Computed values

Sn₂As₂Te₅ [#164]
functional: r²SCAN+rVV10
compression modulus: 40 GPa

zinc tantalate (ZnTa₂O₆) [#44]
functional: r²SCAN+rVV10
compression modulus: 194 GPa

Cu2InAlSe2S2 [P1]
functional: r²SCAN+rVV10
compression modulus: 76 GPa

BiSnTe₃ [#160]
functional: r²SCAN+rVV10
compression modulus: 32 GPa

AgMg₂InSe₄ [#8]
functional: DFT (r2SCAN)
compression modulus: 46 GPa

Na₂HgF₆ [#58]
functional: DFT (r2SCAN)
compression modulus: 27 GPa

HoMn₆Sn₆ [#191]
functional: DFT (r2SCAN)
compression modulus: 65 GPa

Na₂Bi₄O₇ [#2]
functional: r²SCAN+rVV10
compression modulus: 26 GPa